Relaxed structures from a DFT study of Ge on Si's site next to interstitial Cu in SiO2 (P3221)

They can include metastable forms, forms that only their symmetry keeps from distorting, and reference structures, such as a clean host or a free molecule. Many lattices were held, and may come from another functional. Learned potentials proposed many of the starting structures, and made any amorphous part.

A supercell with the defect (1 Cu, 1 Ge, 96 O and 47 Si atoms, charge +2, net moment 1 μB), relaxed in HSE06:
145
Lattice="-12.2981 4.2602 0 -2.4596 -12.7805 0 7.3788 4.2602 10.8321" pbc="T T T"
Si -6.077 -10.511 0.022
Si -8.463 -6.236 0.001
Si -10.991 -2.011 0.006
Si -8.503 2.181 0
O -7.007 -5.97 0.627
O -2.148 -6.016 0.609
O -11.79 -5.834 0.639
O -4.622 -1.809 0.606
O -12.052 2.407 0.597
O -4.626 -10.224 0.697
O -9.552 -1.741 0.664
O -7.077 2.434 0.668
Cu 0.269 0.024 0.858
O -2.197 -2.635 1.106
O -7.088 -2.522 1.123
O -2.17 -10.915 1.25
O -4.583 -6.753 1.179
O -9.427 -6.74 1.203
O -12.004 -2.528 1.152
O -9.55 1.691 1.151
O -4.6 1.773 1.19
Si -10.867 -6.46 1.834
Si -6.046 -6.5 1.812
Si -1.161 -6.52 1.78
Si -8.527 -2.27 1.795
Si -3.642 -2.299 1.777
Si -10.975 1.924 1.801
Si -6.057 1.99 1.84
Si -3.689 -10.637 1.911
O -6.598 -7.887 2.416
O -1.703 -7.902 2.423
O -11.532 -7.837 2.351
O -1.529 0.629 2.431
O -9.05 -3.644 2.451
O -4.157 -3.623 2.504
O -6.542 0.608 2.497
O 0.766 -3.587 2.571
O 1.266 -0.912 2.632
O -3.46 -1.106 2.844
O -1.08 -5.405 2.945
O -5.985 -5.414 3.004
O -8.436 -1.157 2.954
O -6.017 3.147 2.959
O -3.59 -9.576 3.077
O -10.851 -5.426 3.057
Si -10.017 4.343 3.508
Si -7.526 -8.493 3.588
Si -7.519 -0.02 3.616
Si -2.555 -0.009 3.571
Si -2.59 -8.436 3.664
Si -0.197 -4.292 3.685
Si -9.933 -4.24 3.658
Si -5.094 -4.249 3.66
O -3.45 1.194 4.131
O -8.449 -7.348 4.245
O -8.497 1.113 4.209
O 1.374 1.216 4.18
O -3.507 -7.286 4.286
O -1.158 -3.171 4.312
O -10.898 -3.12 4.291
O -6.048 -3.114 4.286
O -9.198 3.557 4.618
O -4.12 3.655 4.733
O -1.642 -9.087 4.786
O 0.759 -4.904 4.817
O -8.982 -4.836 4.815
O -4.153 -4.819 4.842
O -1.683 -0.658 4.751
O -6.625 -0.618 4.813
Si -8.59 2.248 5.345
Si -3.622 2.256 5.346
Si -8.508 -6.249 5.424
Si -6.102 -1.998 5.448
Si 1.306 2.288 5.406
Si 1.305 -6.277 5.461
Si -3.593 -6.189 5.465
Si -1.206 -2.031 5.457
O -7.142 2.594 5.96
O -7.055 -6.045 6.089
O -2.13 -5.951 6.09
O -9.542 -1.763 6.11
O 0.261 -1.784 6.061
O -4.638 -1.748 6.074
O -2.211 2.48 6.077
O 2.749 2.489 6.083
O -4.704 1.68 6.394
O 2.731 -2.496 6.527
O 0.266 1.74 6.502
O 0.306 -6.779 6.621
O -4.574 -6.719 6.633
O -7.071 -2.49 6.643
O -2.21 -2.493 6.633
O -7.076 6.028 6.562
Si -6.129 1.995 7.068
Si -6.052 -6.553 7.235
Si -1.153 -6.511 7.247
Si 1.289 -2.272 7.208
Si -1.17 1.97 7.196
Si 3.774 1.983 7.224
Si -8.538 -2.267 7.259
Si -3.665 -2.219 7.263
O -6.756 0.64 7.677
O -1.7 -7.899 7.847
O -1.67 0.58 7.837
O -9.019 -3.66 7.916
O 0.785 -3.659 7.852
O 3.26 0.597 7.854
O -4.081 4.825 7.853
O -4.266 -3.543 7.977
O -5.953 3.036 8.287
O -6.029 -5.456 8.44
O -1.085 -5.413 8.428
O 1.382 -1.16 8.369
O -3.588 -1.11 8.428
O -1.069 3.075 8.365
O 3.876 3.077 8.42
O 3.82 -5.436 8.456
Si -7.595 0.082 8.924
Si 2.331 -8.548 9.048
Si -0.135 -4.261 9.03
Si -2.587 0.005 9.031
Si 2.305 -0.009 9.008
Si -5.043 4.167 8.957
Si -0.146 4.223 9.004
Si -5.083 -4.34 9.085
O 3.791 -3.071 9.634
O 1.356 1.138 9.616
O -6.038 5.302 9.561
O -1.047 -3.114 9.692
O -3.51 1.162 9.659
O -1.102 5.342 9.669
O 1.441 -7.421 9.756
O -6.115 -3.366 9.978
O -6.511 -0.409 10.049
O -4.117 -4.947 10.214
O 0.816 -4.891 10.172
O -1.652 -0.618 10.186
O 3.231 -0.59 10.2
O -4.173 3.626 10.201
O 0.801 3.632 10.166
O 5.769 3.578 10.215
Si 6.122 2.083 10.741
Si 3.756 -1.974 10.825
Ge -5.952 -1.802 10.809
Si 1.292 2.235 10.795
